ZnCdTe₂ in I-42d was studied in r2SCAN+rVV10, where its average vibrational frequency of the cadmium atoms equals 97 cm⁻¹, its average vibrational frequency of the zinc atoms equals 137 cm⁻¹ and its average vibrational frequency of the tellurium atoms equals 112 cm⁻¹.
Within r2SCAN, BaY₃B₄O₁₂ in R32 is found to have an average vibrational frequency of the barium atoms of 91 cm⁻¹, an average vibrational frequency of the yttrium atoms of 160 cm⁻¹, an average vibrational frequency of the boron atoms of 854 cm⁻¹ and an average vibrational frequency of the oxygen atoms of 444 cm⁻¹.